crystal & space group & system & theory & result \\
\hline
AgCuO & P4322 & (100) surface, 4.4 Å film & optB88-vdW & conduction band minimum below the vacuum level 5.15 eV \\
hexagonal WC & P-6m2 & neutral C interstitial, under +0.5% of biaxial strain in the (0001) plane, 36-atom cell & PBE & N(E) within ~0.4 eV of E$_{F}$ 0.139 states/eV per atom \\
Zr$_{3}$Ag & Pm$\bar{3}$m, cubic & - & r2SCAN & a-axis length 4.399 angstrom \\
alpha-Ti$_{3}$C$_{2}$Si & - & N replacing C (N$_{\mathrm{C}}$), substituted fraction x = 1/16 & PBEsol & N(E) within ~0.4 eV of E$_{F}$ 0.307 states/eV per atom \\
(001) MnP-type PdGe surface & Pnma, orthorhombic & 6.2-Å-thick slab & PBE & N(E) within ~0.2 eV of E$_{F}$ 0.462 states/eV per atom \\
TaNbC2 & C2/m & - & r2SCAN & N(E) within ~0.4 eV of E$_{F}$ 0.312 states/eV per atom \\
(101) NbS$_{2}$ surface & P4$_{2}$/mnm, tetragonal & 8.7-Å-thick slab & PBEsol & surface formation energy 0.51 J/m² \\
Al2In2PAs2Sb & Cmmm & - & r2SCAN & volume per atom 21.5 Å³/atom \\
HgTe & F-43m & (110) surface, 9.2 Å film & PBEsol & surface formation energy 0.18 J/m² \\
(110) Co$_{2}$FeAl surface & Fm$\bar{3}$m, cubic & 6.0-Å-thick slab & PBEsol & surface formation energy 2.61 J/m² \\
GeSb2S2Te2 & R3m & sheet, 1 layer & rev-vdW-DF2 & heat of formation -0.12 eV/atom \\
VN & P6$_{3}$/mmc, hexagonal & - & PBE & a-axis length 2.751 angstrom; cell length c 10.59 angstrom \\